DFT results

## MoSi₂ in I4/mmm, #139, free-standing 2.04 nm diameter [100] nanowire, 78-atom Mo₂₆Si₅₂ repeat unit
DFT-r2SCAN results
remark: magnetic here, unlike the bulk, perhaps spuriously; functionals differ widely on its moments; its moments gain little, and may vanish with more k-points
maximum atomic magnetic moment: 0.80 μ_B
algebraically smallest magnetic moment on any atom (largest moment defined as positive): -0.22 μ_B
signed sum of atomic magnetic moments in the 78-atom cell: 2.03 μ_B

## free-standing 1H-WS₂ monolayer with one top-face S monovacancy and a single H atom on the sheet
rev-vdW-DF2 on r2SCAN+rVV10 geometries results
remark: barely checked against measurements
deepest-site energy referenced to an adatom on the defect-free sheet: -1.94 eV

## C₂H₆ on hydroxylated β-Ga₂O₃(010) (5.8 terminal and 5.8 bridging OH per nm²), undissociated, 0.73 molecules/nm²
ωB97M-V//r2SCAN+rVV10 results
remark: not checked against measurements
E_slab+ads − E_slab − E_ads,free: -0.35 eV

## reduced-density amorphous SiO₂, reaction Si-O + HCl → Si-Cl + H-O of one molecule with one Si-O bond, in the final state of the reaction at Si in 4-fold O coordination, cleaving a typical 1.62 Å bond to O that linked 2 Si at an angle of 129°
r2SCAN+rVV10 results
remark: the glass is a bond-switching model
atoms-in-molecules (AIM) charge on the Si undergoing attack: 3.19 e
q_Bader(leaving O): -1.46 e
q_Bader(Cl of the molecule): -0.75 e
Bader charge of the transferred hydrogen: 0.66 e

## *H₂O → *OH + *H on CO*-precovered Mo(321), 9.0 CO* nm⁻², simulation cell of 1.11 nm² in the surface plane
RPBE//rev-vdW-DF2 results
remark: the layer has a lower arrangement that the search missed; the layer rearranges into a higher form than its reference, and a lower one may exist; the search may have missed a lower arrangement of the layer
ETS(covered) − ETS(clean), both relative to the gas phase: 0.48 eV

## Au_1 on Zn(0001)
transition-state theory on PBEsol with r2SCAN+rVV10's prefactor results
remark: the same calculation in r2SCAN+rVV10 missed its lab check on barriers
single-path hopping rate in the most favourable direction at 25 °C: 2.4e+10 s⁻¹
single-path hopping rate in the most favourable direction at 100 °C: 5.3e+10 s⁻¹

## (CH₃)₂NNH₂* → N(CH₃)₂* + NH₂* over Ru(0001) precovered with 1,3-cyclohexadiene at 1.9 nm⁻², 1.59 nm² cell, chd: 1,3-cyclohexadiene
rev-vdW-DF2 results
remark: this method missed its lab check on clean surfaces' barriers; any barrier to entering the layer is left out
ETS − E(gas-phase reactant): -1.01 eV

## SiHCl₃* → SiCl₃* + H* step on a CoSi(100) slab with Co/Si termination and 1.3 iPr-amd per nm² already adsorbed, 1.56 nm² cell, iPr-amd: N,N'-diisopropylacetamidinate
harmonic transition-state theory on r2SCAN+rVV10//rev-vdW-DF2 results
remark: the same calculation in rev-vdW-DF2 missed its lab check on clean surfaces' barriers; the slab's lower magnetic state isn't used; may be too fast, as any rise to the separated fragments isn't counted
log10 k_fwd (s⁻¹) at 200 °C: 8.4
log10 k_fwd (s⁻¹) at 300 °C: 9.2
log10 k_fwd (s⁻¹) at 400 °C: 9.7